Calculated properties

We ran DFT-PBEsol on SrAuAg (space group P1̄, no. 2) and found that its average volume per atom is 24 Å3/atom. We ran DFT-r2SCAN on AgAlS2 (space group R-3m) and found that its E_form is -0.9 eV/atom. We ran optPBE-vdW on Hf₂Mn₃Ir (space group R3̄m, no. 166) (-2% biaxial strain in the (11-20) plane) (remark: not the ground state) and found that its density of states within about 0.2 eV of the Fermi energy is 1.004 states/eV per atom, its spin polarization near E_F is 14.92 % and its largest local magnetic moment (spin contribution) is 1.615 μ_B. We ran DFT-PBEsol on Cs₄Ca₂MgZnAs₄ (space group I4̄2m, no. 121) (remark: doubtful) and found that its static dielectric constant is 15. When ScNiSn (space group P6₃mc, no. 186) is calculated with PET-OMat-S (machine-learned potential), the E_form is -0.6 eV/atom. We ran DFT (LDA) on V3Cr2W7 (space group Immm) (remark: doubtful: it includes the strain energy of another functional's geometry) and found that its VW₃–VCr₃ mixing energy (Fm3̄m endmembers as reference) is 39.01 meV atom⁻¹. When Cs₂PbMnBr₆ (space group P3̄m1, no. 164) is calculated with DFT-PBEsol, the bulk modulus B is 10 GPa. We ran DFT-PBEsol on V₂Cr₂Mo (space group Amm2, no. 38) and found that its E_form is -0.1 eV/atom. We ran rVV10 on Hf2S2SeTe (space group P3m1) and found that its stiffness matrix element C33 is 43.01 GPa, its stiffness matrix element C44 is 10.12 GPa and its ν (Hill average) is 0.241. When FrAuSe (space group Cmcm, no. 63) (on the lattice of FrAuS) is calculated with DFT-PBEsol, the theoretical lowest direct bandgap is 1.169 eV. When SeP₂O₆F₂ (space group P3̄, no. 147) is calculated with DFT (LDA), the theoretical band gap E_g is 3.8 eV. We ran PET-OMat-S+D3(BJ) (machine-learned potential) on KZnAuSe₂ (space group Cmme, no. 67) and found that its average volume per atom is 26 Å3/atom.